At the HSE06 hybrid DFT level, CdNi<sub>2</sub>AsO<sub>6</sub> (No. 1) shows a calculated energy gap of 2.1 eV.

At the r2SCAN meta-GGA level, HfZrNi<sub>2</sub>Cu<sub>2</sub>Al<sub>2</sub> (No. 115) shows a density of states at the Fermi level of 0.39 per eV per atom.